Calculated properties

r²SCAN+rVV10 predicts that Fm-3m Na2O(111) on P63/mmc Na3P(10-10) has an ideal work of separation (W_sep) of 0.316 J m-2, a shortest interatomic distance across the interface of 2.27 angstrom and an interface dipole Δ of -0.286 eV.
r²SCAN+rVV10 gives the barium zirconate (100)/monoclinic gallium oxide (100) interface an ideal work of separation (W_sep) of 1.85 J m-2, a shortest interatomic distance across the interface of 2.02 angstrom and an interface dipole Δ of -1.43 eV.
r²SCAN+rVV10 gives the silver bromide (100)/lanthanum fluorosulfide (001) interface an ideal work of separation (W_sep) of 0.921 J m-2, a shortest interatomic distance across the interface of 2.57 angstrom and an interface dipole Δ of -0.245 eV.
r²SCAN+rVV10 gives the TbHg(110)/zinc oxide (11-20) interface (remark: this method failed a lab check: work of separation) an ideal work of separation (W_sep) of 2.31 J m-2.
r²SCAN+rVV10 predicts that the body-centered cubic tungsten(110)/ScPd3(110) interface has an ideal work of separation (W_sep) of 4.28 J m-2, a shortest interatomic distance across the interface of 2.51 angstrom and a ΔΦ (W relative to ScPd3) of 0.317 eV.
r²SCAN+rVV10 gives the barium zinc fluoride (010)/lanthanum scandate (001) interface an ideal work of separation (W_sep) of 0.980 J m-2, a shortest interatomic distance across the interface of 2.51 angstrom and an interface dipole Δ of -0.00975 eV.
r²SCAN+rVV10 predicts that the NbRuSb(110)/titanium nickel tin (110) interface has an ideal work of separation (W_sep) of 4.42 J m-2, a shortest interatomic distance across the interface of 2.53 angstrom and an interface dipole Δ of -0.107 eV.
r²SCAN+rVV10 gives the scandium monosulfide (100)/strontium oxide (100) interface, fit 2 (remark: this method failed a lab check: work of separation) an ideal work of separation (W_sep) of 0.604 J m-2.
r²SCAN+rVV10 gives the vanadium(110)/cubic zinc sulfide (110) interface (remark: this method failed a lab check: work of separation) an ideal work of separation (W_sep) of 2.52 J m-2.
r²SCAN+rVV10 gives the titanium digermanide (111)/calcium oxide (100) interface (remark: this method failed a lab check: work of separation) an ideal work of separation (W_sep) of 0.606 J m-2.
r²SCAN+rVV10 predicts that a rhodium(111)/magnesium aluminate (001) stack (remark: this method failed a lab check: a work of adhesion's change between two substrates) has a separation work of 1.00 J m-2, a work of adhesion (lesser of the work of separation and twice the metal surface energy) of 0.998 J m-2 and an equilibrium contact angle of 129 deg.
r²SCAN+rVV10 predicts that the scandium nitride (100)/magnesium fluoride (100) interface has an ideal work of separation (W_sep) of 0.696 J m-2, a shortest interatomic distance across the interface of 2.16 angstrom and an interface dipole Δ of -1.29 eV.
r²SCAN+rVV10 predicts that the rubidium manganese fluoride (110)/arsenic triselenide (010) interface has an ideal work of separation (W_sep) of 0.404 J m-2, a shortest interatomic distance across the interface of 2.86 angstrom and an interface dipole Δ of 0.362 eV.
r²SCAN+rVV10 gives the calcium titanate (010)/cadmium diphosphide (100) interface an ideal work of separation (W_sep) of 0.824 J m-2, a shortest interatomic distance across the interface of 2.25 angstrom and an interface dipole Δ of -0.117 eV.
r²SCAN+rVV10 predicts that the Ir2Si(010)/magnesium oxide (100) interface (remark: this method failed a lab check: work of separation) has an ideal work of separation (W_sep) of 0.998 J m-2.
r²SCAN+rVV10 predicts that the Hf5Ge3(10-10)/rhombohedral molybdenum disulfide (0001) interface (remark: this method failed a lab check: work of separation) has an ideal work of separation (W_sep) of 1.91 J m-2.